Simulation summary

With the RPA on the rivals' mixture (on r2SCAN's orbitals), we obtain for tetragonal ordered Hf0.5Ti0.5N [I41/amd, tetragonal] a ΔE_RPA relative to the competing phase mixture of 16 meV atom⁻¹. Calculations on NiBe3 [Fm-3m] with the RPA on the rivals' mixture (on r2SCAN's orbitals) yield a ΔE_RPA relative to the competing phase mixture of 54 meV atom⁻¹.